Simulation summary

Within r2SCAN, Ti3Zn2Ga (Cmmm) is found to have a plasma frequency of 3.98 eV, a rms Fermi velocity of 4.63 ×10⁵ m/s, a resistivity times mean free path of 15.0 ×10⁻¹⁶ Ω m², a lowest plasma frequency of 2.90 eV, a highest plasma frequency of 4.68 eV and a resistivity times mean free path along best axis of 11.1 ×10⁻¹⁶ Ω m².

Within r2SCAN, thallium fluoride (TlF3) (Pnma, orthorhombic) is found to have an electron density of states mass of 0.32 m_e, an effective density of conduction states at 300 K of 4.5e+18 per cm³, a distance to the next conduction band of 2.86 eV, a hole mass of 7.8 m_e, a hole density of states mass of 19 m_e and an effective density of valence states at 300 K of 2e+21 per cm³.

Within r2SCAN, La2MgRuO6 (R-3) is found to have a gap slope with pressure of -2.5 meV/GPa, a calculated gap slope with log volume of 0.42 eV, a calculated least direct gap slope with log volume of -0.07 eV, a log moment slope with log volume of 0.06 and a hydrostatic bulk modulus of 166 GPa.

Within r2SCAN, ordered CuSe0.5S0.5 (I-42d, tetragonal) is found to have a nearest neighbours (Cu–S) of 2.23 Å and a nearest neighbours (Cu–Se) of 2.37 Å.

hafnium rhenium silicide (Hf9Re4Si) (P6_3/mmc, hexagonal) was studied in r2SCAN, where its mean Bader charge (Hf) equals 1.03 e, its mean Bader charge (Re) equals -1.76 e and its mean Bader charge (Si) equals -2.27 e.

Within r2SCAN, CaMg4Au5 intermetallic (P4/mmm, tetragonal) is found to have a states at Fermi level with spin-orbit coupling of 0.33 per eV per atom.

Within r2SCAN+rVV10, PTe3Zr3 (P2_1/m, monoclinic) is found to have an elastic constant (C44) of 35.9 GPa, an elastic constant (C55) of 31.5 GPa, an elastic constant (C66) of 53.3 GPa, an elastic constant (C15) of -0.5 GPa, an elastic constant (C25) of -3.1 GPa and an elastic constant (C35) of -2.2 GPa.

palladium chromium selenide (Pd2CrSe2) (Ibam, orthorhombic) was studied in r2SCAN, where its plasma frequency equals 1.52 eV, its rms Fermi velocity equals 2.33 ×10⁵ m/s, its resistivity times mean free path equals 54.1 ×10⁻¹⁶ Ω m², its lowest plasma frequency equals 1.41 eV, its highest plasma frequency equals 1.59 eV and its resistivity times mean free path along best axis equals 48.8 ×10⁻¹⁶ Ω m².

C14H15BrN2O2 (C2, monoclinic) was studied in r2SCAN+rVV10 shifted to the HSE06 gap, where its refractive index at 589 nm (along b) equals 1.71, its refractive index at 589 nm (at 11° from a) equals 1.74 and its refractive index at 589 nm (at 27° from c) equals 1.96.

Within HSE06, mercury nickel oxide (HgNiO2) (R-3m, rhombohedral) is found to have a calculated band gap of 2.15 eV.

193Ir Mössbauer spectroscopy of calcium iridium boride (CaIr4B4) (P4_2/n, tetragonal) was studied in r2SCAN, where its isomer shift against Ir metal (Ir) equals 0.08 mm/s.

rubidium calcium titanium fluoride (RbCaTiF6) (Imma, orthorhombic) was studied in r2SCAN+U, where its mean electron mass equals 12.00 m_e.